Simulation summary

According to DD-RSH-CAM, rhodium replacing yttrium in yttrium aluminum garnet (Y<sub>3</sub>Al<sub>5</sub>O<sub>12</sub>) (remark: less sure for a partly filled d or f shell; the host's gap may be too wide) has a transition level ε(2+/+) measured from the VBM of 1.72 eV, a transition level ε(2+/+) measured down from the CBM of 6.36 eV, a transition level ε(+/0) measured from the VBM of 2.51 eV, a transition level ε(+/0) measured down from the CBM of 5.57 eV, a transition level ε(0/-) measured from the VBM of 3.43 eV and a transition level ε(0/-) measured down from the CBM of 4.65 eV.

According to HSE06 ΔSCF on r2SCAN+rVV10 geometries, an F atom (in F5W; bonded to W; F-W 1.83 Å; one of 3 alike) of the adsorbed product of the step WF6 → WF5* + F* on clean GaN(10-10) (coverage 1.01 per nm²) (remark: not checked against measurements; the product may have lower forms; less sure, as electrons probably drifted into a level that the hole pulls down) has a F 1s BE shift (reference: F attached to W in WF<sub>6</sub> vapor) of -2.95 eV.

At the r2SCAN+rVV10 level, one triplet O2 molecule in amorphous ZrO2 (at one cell's bottleneck, in a ring of 5 Zr and 5 O atoms, centred 1.09 Å from the nearest atom of the undisturbed glass, closest contact O to O 2.15 Å, at the transition state) (remark: a learned potential made the glass; bonds of the glass change; the search can miss sites where the gas takes an electron or reacts; for the intact gas, which may also react with the glass; the gas is partly an ion, which semilocal DFT favours; some of the gas's spin passes to the glass; one of the path's saddles is unconfirmed, so the barrier may be too low; a lower path may be missing) shows a total Bader charge of the molecule of -0.35 e, a retained fraction of the free molecule's spin moment, m/m<sub>free</sub> of 0.79, a bond length of the molecule of 1.283 Å, a maximum displacement d<sub>max</sub> of any glass atom of 1.73 Å, a strain energy of the glass network of 3.87 eV and a residual E<sub>strain</sub> (gas removed) of 1.00 eV.

At the transition-state theory with Eckart tunneling on ωB97M-V//ωB97X-D3(BJ) level, the gas-phase ligand exchange Ru(C2H5)Cp(CO)2 + BCl3 → RuCpCl(CO)2 + BCl2CH2CH3 (remark: not checked against measurements) shows a log10 of the reaction efficiency k/k<sub>coll</sub> at 100 °C in the high-pressure limit of -10.4, a log10 of the reaction efficiency k/k<sub>coll</sub> at 200 °C in the high-pressure limit of -9.5, a log10 of the reaction efficiency k/k<sub>coll</sub> at 300 °C in the high-pressure limit of -8.9 and a log10 of the reaction efficiency k/k<sub>coll</sub> at 400 °C in the high-pressure limit of -8.5.